DFT results

Formula & Space group & System & Theory & Remark & Result \\
\hline
ScHfCu₄Ga₂ & P4/mmm, #123 & - & MACE-MPA-0 (machine-learned potential) & - & second-order elastic constant C44 34.07 GPa; Poisson's ratio from the Hill-averaged bulk and shear moduli 0.374; longitudinal acoustic velocity (polycrystalline average) 3.978 km/s; transverse elastic wave velocity in the polycrystal 1.787 km/s; Debye characteristic temperature from elastic data 241.9 K \\
Cr₆CoAl & P4/mmm, #123 & - & SevenNet-l3i5 (machine-learned potential) & - & second-order elastic constant C44 6.42 GPa; Poisson's ratio from the Hill-averaged bulk and shear moduli 0.463; longitudinal acoustic velocity (polycrystalline average) 5.490 km/s; transverse elastic wave velocity in the polycrystal 1.443 km/s; Debye characteristic temperature from elastic data 212.8 K \\
Fe₃Al₂Ge & P-3m1, #164 & - & DFT (PBEsol) & - & second-order elastic constant C44 105.0 GPa; Poisson's ratio from the Hill-averaged bulk and shear moduli 0.257; longitudinal acoustic velocity (polycrystalline average) 7.118 km/s; transverse elastic wave velocity in the polycrystal 4.071 km/s; Debye characteristic temperature from elastic data 598.7 K \\
Fe₂Sb₃ & R-3c, #167 & - & SevenNet-0 (machine-learned potential) & doubtful: it relaxed to a cell whose proportions differ from the given one's by over 8% & second-order elastic constant C44 44.44 GPa; Poisson's ratio from the Hill-averaged bulk and shear moduli 0.373; longitudinal acoustic velocity (polycrystalline average) 4.196 km/s; transverse elastic wave velocity in the polycrystal 1.888 km/s; Debye characteristic temperature from elastic data 234.3 K \\
Ge₃Si₂C & P3m1, #156 & - & PET-OMAD-S (machine-learned potential) & - & second-order elastic constant C44 45.64 GPa; Poisson's ratio from the Hill-averaged bulk and shear moduli 0.259; empirically estimated Vickers hardness 7.863 GPa; longitudinal acoustic velocity (polycrystalline average) 6.033 km/s; transverse elastic wave velocity in the polycrystal 3.440 km/s; Debye characteristic temperature from elastic data 434.4 K \\
LaPtAuZn₂ & P4/nmm, #129 & - & PET-MAD-S 1.6 (machine-learned potential) & doubtful: it relaxed to a cell whose proportions differ from the given one's by over 8% & second-order elastic constant C44 24.02 GPa; Poisson's ratio from the Hill-averaged bulk and shear moduli 0.429; longitudinal acoustic velocity (polycrystalline average) 3.355 km/s; transverse elastic wave velocity in the polycrystal 1.181 km/s; Debye characteristic temperature from elastic data 147.7 K \\
Nb₂Pb & I4/mmm, #139 & - & PET-MAD-S 1.6 (machine-learned potential) & - & second-order elastic constant C44 59.52 GPa; Poisson's ratio from the Hill-averaged bulk and shear moduli 0.302; longitudinal acoustic velocity (polycrystalline average) 4.375 km/s; transverse elastic wave velocity in the polycrystal 2.328 km/s; Debye characteristic temperature from elastic data 285.3 K \\
PdAuSb2 & P-3m1 & at 2 GPa & SevenNet-l3i5 (machine-learned potential) & - & second-order elastic constant C44 12.50 GPa; Poisson's ratio from the Hill-averaged bulk and shear moduli 0.433; longitudinal acoustic velocity (polycrystalline average) 3.399 km/s; transverse elastic wave velocity in the polycrystal 1.168 km/s; Debye characteristic temperature from elastic data 140.6 K \\
Sr₂Co₄CuSb₃ & P-4m2, #115 & - & SevenNet-l3i5 (machine-learned potential) & - & second-order elastic constant C44 27.52 GPa; Poisson's ratio from the Hill-averaged bulk and shear moduli 0.358; longitudinal acoustic velocity (polycrystalline average) 3.852 km/s; transverse elastic wave velocity in the polycrystal 1.811 km/s; Debye characteristic temperature from elastic data 225.4 K \\
Cs₂Eu₂AsSb & P4mm, #99 & - & DFT (r2SCAN) & - & second-order elastic constant C44 4.94 GPa; largest local spin magnetic moment μ_spin 6.585 μB; Poisson's ratio from the Hill-averaged bulk and shear moduli 0.300; longitudinal acoustic velocity (polycrystalline average) 2.383 km/s; transverse elastic wave velocity in the polycrystal 1.273 km/s; Debye characteristic temperature from elastic data 120.9 K \\
Cr3Al4 & I4/mmm & - & PET-OMat-S (machine-learned potential) & - & second-order elastic constant C44 126.5 GPa; Poisson's ratio from the Hill-averaged bulk and shear moduli 0.252; longitudinal acoustic velocity (polycrystalline average) 7.348 km/s; transverse elastic wave velocity in the polycrystal 4.229 km/s; Debye characteristic temperature from elastic data 586.1 K \\
VMoPd₈ & P4/m, #83 & - & SevenNet-0 (machine-learned potential) & - & second-order elastic constant C44 78.37 GPa; Poisson's ratio from the Hill-averaged bulk and shear moduli 0.419; longitudinal acoustic velocity (polycrystalline average) 4.455 km/s; transverse elastic wave velocity in the polycrystal 1.661 km/s; Debye characteristic temperature from elastic data 226.9 K \\
K₂MgH₄ & I4/mmm, #139 & - & SevenNet-0 (machine-learned potential) & - & second-order elastic constant C44 18.61 GPa; Poisson's ratio from the Hill-averaged bulk and shear moduli 0.235; longitudinal acoustic velocity (polycrystalline average) 5.848 km/s; transverse elastic wave velocity in the polycrystal 3.442 km/s; Debye characteristic temperature from elastic data 451.1 K \\
Ga6N4PAs & P3m1 & - & N12 & - & second-order elastic constant C44 50.15 GPa; Poisson's ratio from the Hill-averaged bulk and shear moduli 0.272; empirically estimated Vickers hardness 9.996 GPa; longitudinal acoustic velocity (polycrystalline average) 6.096 km/s; transverse elastic wave velocity in the polycrystal 3.414 km/s; Debye characteristic temperature from elastic data 467.9 K \\
LaCr₂AlO₆ & R3, #146 & - & HSEsol & not the ground state & second-order elastic constant C44 103.1 GPa; largest local spin magnetic moment μ_spin 2.563 μB; Poisson's ratio from the Hill-averaged bulk and shear moduli 0.286; longitudinal acoustic velocity (polycrystalline average) 7.788 km/s; transverse elastic wave velocity in the polycrystal 4.265 km/s; Debye characteristic temperature from elastic data 647.5 K \\
RuNiAl₂ & P4/mmm, #123 & - & MACE-MPA-0 (machine-learned potential) & - & second-order elastic constant C44 100.7 GPa; Poisson's ratio from the Hill-averaged bulk and shear moduli 0.257; longitudinal acoustic velocity (polycrystalline average) 6.736 km/s; transverse elastic wave velocity in the polycrystal 3.854 km/s; Debye characteristic temperature from elastic data 543.5 K \\